amorphous indium gallium zinc oxide with an atomic ratio of In:Ga:Zn = 1:3:2, Ga atom (bonded to 4 O at 1.82 to 1.86 Å), defect-free, melt-quenched sample 3
functional: HSE06 on r2SCAN geometries
remark: such values missed their lab check; a learned potential made the glass
gallium-71 quadrupolar coupling C_Q: -14.2 MHz

model SiOCH: methylated a-SiO<sub>2</sub>, 2.8 Si-CH<sub>3</sub> nm⁻², 1.4 OH nm⁻², reaction [C7H5O2]* + Ru(tmm)(CO)3 → [C7H5O2]Ru(tmm)(CO)2* + CO (Ru(tmm)(CO)3 = tricarbonyl(trimethylenemethane)ruthenium) at a full inhibitor layer of benzoic acid (bound by PhCOOH + OH* → C7H5O2* + H2O; 0.7 per nm²), cell footprint 1.45 nm²
functional: HSE06-D3(BJ)//r2SCAN+rVV10
remark: not checked against measurements; one patch of a glass that a learned potential made; the slab may have a lower form
ΔE<sub>rxn</sub> (separated reactants → adsorbed products): 0.94 eV
E(separated products) − E(separated reactants): 0.95 eV

gas-phase reaction BH2(OtBu) → BH2 + OtBu
functional: PBE0-D3(BJ)
remark: not checked against measurements
bond dissociation enthalpy (BDE) at 298 K: 569.7 kJ/mol
reaction entropy change at 298 K, 1 bar: 170 J/(mol K)

molybdenum nickel phosphide MoNiP (space group P-62m, No. 189), r2SCAN-relaxed structure
functional: PBEsol + Boltzmann transport with a constant mean free path
remark: the same calculation in r2SCAN missed its lab check
apparent Hall density at T = 295 K based on the magnitude of the average R<sub>H</sub>: 1.19 ×10²² cm⁻³
Hall mobility μ<sub>H</sub> at 295 K per nanometer of mean free path: 3.23 cm2/V·s

wurtzite AlN with Ca on 16.7% of the cation sites and Si on 16.7% of the cation sites, (0001) film at -1% biaxial strain, one quasi-random Al32Ca8Si8N48 cell
functional: r2SCAN+rVV10
remark: not checked against measurements
stiffened longitudinal acoustic velocity along c: 9.86 km/s

Zr (space group P6<sub>3</sub>/mmc, No. 194), Y substituting for Zr at the I2 intrinsic stacking fault on (0001)
functional: r²SCAN
remark: not checked against measurements
segregation energy at the site closest to the fault plane (negative = bound): 0.059 eV
E<sub>seg</sub> at the most stable site near the fault, negative for binding: 0.033 eV

non-crystalline Si<sub>3</sub>N<sub>4</sub> with 4.3 surface NH<sub>2</sub> and 4.3 surface NH per square nanometer, reaction hexyne → C6H10* (in which the surface's Si-N bond parts; hexyne = 3-hexyne), 1.16 nm² slab cell, gas phase at 10 Pa
functional: transition-state theory on r2SCAN+rVV10
remark: this method missed its lab check on sticking probabilities; its edge-sharing tetrahedra may be unusually reactive; one patch of a glass that a learned potential made; the adsorbed and transition states count from slightly different forms of the surface; the reference surface relaxed to a lower form; the slab has a lower form; the surface rearranged as it relaxed; with estimated vibrations
log₁₀ of the Arrhenius prefactor for the surface reaction starting from the adsorbed state, in s⁻¹, at 250 °C: 11.5
common logarithm of the forward reaction rate coefficient (per second, from the adsorbed state) at 250 °C: -7.6

reaction AlH3(N(CH3)3)* → AlH2(N(CH3)3)* + H* on Al/Ni-terminated NiAl(110) precovered with 1.2 acac per nm², 1.64 nm² cell, acac: acetylacetonate
functional: r2SCAN+rVV10//rev-vdW-DF2
remark: the same calculation in rev-vdW-DF2 missed its lab check on clean surfaces' barriers; the clean surface's cell may differ in width
ΔE<sub>TS</sub> relative to the clean surface (gas-phase reference for both): 0.07 eV

a-InGaO (In:Ga = 1:2), O atom (bonded to 2 In and 2 Ga; 3.03 Å from the defect) at an O vacancy (charge 0; the missing O was bonded to 2 In and 2 Ga; nearest metals Ga at 1.8 Å, In at 1.8 Å, Ga at 2.2 Å, In at 2.8 Å and Ga at 3.5 Å)
functional: r²SCAN
remark: such values missed their lab check; a learned potential made the glass; includes a lasting rearrangement of the glass
¹⁷O C_Q: -3.42 MHz
EFG asymmetry parameter η: 0.43

initially bare amorphous InGaZnO4, after adsorbing 12.0 HF per nm², removal of one surface atom as H2O(g), 1.16 nm² cell
functional: RPBE//r2SCAN+rVV10
remark: not checked against measurements; a rebuilt layer, which a real surface needn't reach; an upper bound; one patch of a glass that a learned potential made
lowest removal energy found among the sites, with any ligands supplied by the surface: 0.47 eV

gas-phase protolysis IrCp(CO)2 + HCl → IrCl(CO)2 + CpH
functional: ωB97X-D3(BJ)
Ir–Cl internuclear separation for the new bond in the first-listed product: 2.23 Å
MBO(Ir–Cl) for the new bond in the first product: 0.98
Hirshfeld partial charge on the Ir atom of the first product: 0.11 e
length of the newly formed H–C bond in the second product: 1.11 Å
Mayer bond index for the H-C bond formed in the second product: 0.92

the gas-phase reaction IrH(CO)4 → IrH(CO)3 + CO
functional: PBE0-D3(BJ)
remark: not checked against measurements
enthalpy of reaction at 298 K: 120.8 kJ/mol
ΔS at 298 K and 1 bar: 166 J/(mol K)